Calculated properties

* cubic Al12Mn (Im-3, #204): r2SCAN theoretical bandgap energy 0.00 eV
* trigonal Al6CrTi11N6 (P31m, #157), double counting: following, bands: r2scan, kelvin: 600: r²SCAN+DMFT at 600 K magnetic-ion share of the DMFT DOS at the gap edge where that share is smaller (0 if gapless or if a wide band sets the gap) 0.00 %
* trigonal AlFeGe2 (P-3m1, #164): r2SCAN (remark: the magnetic order is undecided) maximum local magnetic moment 2.54 μB, μ_0M_s 0.06 T, unsigned degree of spin polarisation at E_F 24 %, min(E_non-FM) − E_FM -24 meV per magnetic atom
* monoclinic In3YO6 (C2, #5): r2SCAN enthalpy of formation -2.34 eV/atom
* AcCrGe3 (P63/mmc): r2SCAN calculated density 7.81 g/cc, energy relative to the most stable decomposition products -4 meV per atom, cohesive energy (E_coh) 4.16 eV/atom, D(E_F) 0.33 per eV per atom
* hexagonal Co4ThSi (P-6m2, #187): r2SCAN (remark: the magnetic order is undecided) maximum local magnetic moment 1.78 μB, μ_0M_s 0.61 T, unsigned degree of spin polarisation at E_F 42 %, min(E_non-FM) − E_FM 4 meV per magnetic atom
* AgNbO2(O2) (Pba2): r2SCAN total magnetic moment per atom 0.00 μB per atom
* hexagonal MnCs2H9 (P6_3/mmc, #194): r2SCAN elastic shear modulus 7 GPa, E-modulus 19 GPa
* triclinic Ni2FeCr (P-1, #2): r2SCAN enthalpy of formation -0.03 eV/atom
* monoclinic MnAcN2 (C2, #5): r2SCAN mean atomic volume 15.9 Å³/atom
* monoclinic Zn2Ba3O5 (P2_1/c, #14): r2SCAN enthalpy of formation -2.37 eV/atom
* TeSe2 (Ama2): r²SCAN+rVV10 enthalpy of formation 0.04 eV/atom
* hexagonal HfCa3O5 (P6_3/mmc, #194): r2SCAN mean atomic volume 14.5 Å³/atom
* quadruple perovskite Fe4Cu3SmO12: r²SCAN+U incompressibility 210 GPa
* SrY2BiSe6 (P2/m): r2SCAN calculated density 5.08 g/cc, energy relative to the most stable decomposition products 89 meV per atom, cohesive energy (E_coh) 4.36 eV/atom
* monoclinic Ni2SiO5 (C2, #5): r²SCAN+U calculated density 3.80 g/cc, energy relative to the most stable decomposition products 16 meV per atom